Simulation summary

TaW₂Mo (#44) was studied in GGA-PBEsol, where its ΔH_f equals -0.10 eV atom⁻¹.
Within GGA-PBEsol, ordered Mg₀.₅Cd₀.₂₅Zn₀.₂₅Se (#8) is found to have an orientationally averaged electronic relative permittivity ε_r,∞ of 5.938 and a polarization-averaged long-wavelength refractive index of 2.437.
CrWSb₄ (#97) was studied in HSE06 hybrid DFT, where its mean atomic volume equals 20.9 Å³/atom.
Within r2SCAN meta-GGA, NiAs-type titanium arsenide (under 4 GPa) is found to have a basal-plane resistivity due to electron-phonon scattering at 300 K of 45.22 micro-ohm cm, an e-ph resistivity at 300 K (I ∥ c) of 20.44 micro-ohm cm, an electron-phonon coupling parameter of 0.332 and an electron MFP at 300 K of 4.223 nm.
Within r2SCAN meta-GGA, NbAl₇ (#10) is found to have a mean atomic volume of 16.2 Å³/atom.
Within r2SCAN meta-GGA, CrCu₃Te₂Se₂ (#35) is found to have a mean atomic volume of 24.0 Å³/atom.
Within HSE06 hybrid DFT, ordered Ga₀.₅In₀.₅SbTe₃ (#44) is found to have a mean atomic volume of 30.0 Å³/atom.
Within r2SCAN meta-GGA, bismuth phosphate (BiPO₄) (#63) (under 4 GPa) is found to have a cell parameter a of 6.918 Å, a cell length b of 6.294 Å, a unit-cell parameter c of 7.090 Å, a crystal density of 6.539 g/cc, a nearest-neighbor distance averaged over all atoms of 1.675 Å and a minimum first-shell coordination distance d_min of O of 1.532 Å. In experiments on BiPO4 (P21/m) at ambient pressure, the density is 6.323 g/cm³.
Lu₂FeZnO₆ (#148) was studied in DFT-LDA (remark: doubtful: it includes the strain energy of another functional's geometry), where its ΔH_f equals -2.72 eV atom⁻¹.
Within MS1, NbIr₄ (#87) is found to have a density of states within about 0.2 eV of the Fermi energy of 0.771 states/eV per atom.
Within GGA-PBEsol, VTa (#129) is found to have an electrical resistivity at 300 K of 27.7 micro-ohm cm.
Within GGA-PBEsol, Pb₃Ge₂Si (#156) is found to have a bulk modulus B_0 of 43 GPa.
AgIn2Sb (Cm) was studied in GGA-PBEsol, where its ΔH_f equals 0.07 eV atom⁻¹.
Within r2SCAN meta-GGA, CaYPd4Ga2 (P-6m2) is found to have an electrical resistivity at 300 K of 15.5 micro-ohm cm.
Within HSE06 hybrid DFT, LaPbSOCl (#6) is found to have a mean atomic volume of 26.4 Å³/atom.
ZnIn₂HfO₆ (#146) (constrained to the ZnIn₂GeO₆ lattice) was studied in HISS, where its calculated band gap equals 5.13 eV.